Simulation summary

Crystal & Symmetry & Case & Method & Substitution energy E_sub [eV] \\
\hline
Ge7Si3 & #8 & P_Si center (site 1 of 3), 1 of 9 replaced & DFT (PBEsol) & 0.52 \\